Simulation summary

We ran DFT-HSE06 on wurtzite GaN doped with 16.7% Cr on the cation sites (stress-free, Ga$_{40}$Cr$_8$N$_{48}$ SQS supercell, one configuration) (remark: not checked against measurements; the cell is held, and may deform if free) and found that its ε$_⊥$^S (static, E ⊥ c) is 11.03 and its κ$_{33}$ (static, fixed strain) is 11.52. We ran DFT-PBEsol on wz-GaN:Be,Ge with 25% Be and 25% Ge as percentages of all cation sites (stress-free, Ga$_{24}$Be$_{12}$Ge$_{12}$N$_{48}$ SQS supercell, one configuration) (remark: not checked against measurements) and found that its ε$_⊥$^S (static, E ⊥ c) is 10.55 and its κ$_{33}$ (static, fixed strain) is 11.63. When wz-ZnO:Na,Sc with 8.33% Na and 8.33% Sc as percentages of all cation sites (stress-free, Zn$_{40}$Na$_4$Sc$_4$O$_{48}$ SQS supercell, one configuration) is calculated with DFT-PBEsol (remark: not checked against measurements), the ε$_⊥$^S (static, E ⊥ c) is 9.54 and the κ$_{33}$ (static, fixed strain) is 11.22.